An O atom (bonded to 3 Ga; 3.03 Å from the defect) at interstitial H (charge -1; as H on metal; nearest metals Zn at 1.7 Å, Zn at 1.8 Å, Ga at 3.0 Å, Ga at 3.1 Å and Ga at 3.1 Å) in amorphous Ga-Zn-O with Ga:Zn = 1:1 was studied in DFT (r2SCAN) (remark: such values missed their lab check; a learned potential made the glass; usually not the lowest form at this charge), where its oxygen-17 quadrupolar coupling C_Q equals 6.13 MHz and its electric field gradient asymmetry parameter equals 0.06.
An O atom (bonded to 1 In, 2 Ga and 1 Zn; 3.52 Å from the defect) at an O vacancy (charge 0; the missing O was bonded to 2 In and 1 Ga; nearest metals Ga at 1.5 Å, In at 1.7 Å, In at 2.2 Å, Ga at 3.3 Å and Ga at 3.5 Å) in a-In–Ga–Zn–O with cation ratio In:Ga:Zn = 1:1:2 was studied in LAK on r²SCAN geometries (remark: such values missed their lab check; a learned potential made the glass), where its oxygen-17 quadrupolar coupling C_Q equals 2.93 MHz.
Within LAK on r²SCAN geometries, an O atom (bonded to 1 In, 1 Ga and 1 Zn; 3.32 Å from the defect) at interstitial H (charge -1; as H on metal; nearest metals Zn at 1.6 Å, In at 2.6 Å, Zn at 2.7 Å, Ga at 3.1 Å and Zn at 3.1 Å) in a-In–Ga–Zn–O with cation ratio In:Ga:Zn = 5:1:6 (remark: such values missed their lab check; a learned potential made the glass; usually not the lowest form at this charge; includes a lasting rearrangement of the glass) is found to have an oxygen-17 quadrupolar coupling C_Q of 4.48 MHz.
Within HSE06 on r²SCAN geometries, an O atom (bonded to 4 In; 2.40 Å from the defect) at interstitial H (charge +1; as a hydroxyl; nearest metals Zn at 2.3 Å, In at 2.6 Å, In at 2.7 Å, In at 2.8 Å and In at 3.0 Å) in amorphous In-Zn oxide (In:Zn = 2:1) (remark: such values missed their lab check; a learned potential made the glass) is found to have an oxygen-17 quadrupolar coupling C_Q of 3.49 MHz.
An O atom (bonded to 1 In and 2 Ga; 3.87 Å from the defect) at an O vacancy holding one H (charge +1; as H on metal; the missing O was bonded to 3 Ga; nearest metals Ga at 1.7 Å, Ga at 1.9 Å, Ga at 2.2 Å, In at 3.2 Å and Ga at 3.7 Å) in amorphous In-Ga-O with In:Ga = 1:2 was studied in HSE06 on r²SCAN geometries (remark: such values missed their lab check; a learned potential made the glass; includes a lasting rearrangement of the glass), where its oxygen-17 quadrupolar coupling C_Q equals 5.45 MHz.
An O atom (bonded to 1 In and 3 Zn; to 1 In and 2 Zn without the defect; 3.02 Å from the defect) at an O vacancy (charge 0; the missing O was bonded to 1 In and 3 Zn; nearest metals In at 1.5 Å, Zn at 1.9 Å, Zn at 2.2 Å, Zn at 2.9 Å and Zn at 3.3 Å) in amorphous In-Zn-O with In:Zn = 1:1 was studied in HSE06 on r²SCAN geometries (remark: such values missed their lab check; a learned potential made the glass), where its oxygen-17 quadrupolar coupling C_Q equals -3.44 MHz.
An O atom (bonded to 2 In and 1 Ga; 3.99 Å from the defect) at interstitial H (charge -1; as H on metal; nearest metals Ga at 1.5 Å, In at 2.3 Å, Ga at 2.3 Å, Ga at 3.5 Å and Ga at 3.5 Å) in amorphous In-Ga-O with In:Ga = 1:5 was studied in LAK on r²SCAN geometries (remark: such values missed their lab check; a learned potential made the glass; usually not the lowest form at this charge; includes a lasting rearrangement of the glass), where its oxygen-17 quadrupolar coupling C_Q equals 3.73 MHz.
Within LAK on r²SCAN geometries, an O atom (bonded to 2 Ga and 1 Zn; 2.55 Å from the defect) at an O vacancy holding two H (charge 0; as two H on metals; the missing O was bonded to 2 Ga and 2 Zn; nearest metals Ga at 2.2 Å, Ga at 2.4 Å, Zn at 2.5 Å, Zn at 2.6 Å and Ga at 3.6 Å) in amorphous Ga-Zn-O with Ga:Zn = 2:1 (remark: such values missed their lab check; a learned potential made the glass) is found to have an oxygen-17 quadrupolar coupling C_Q of 4.62 MHz.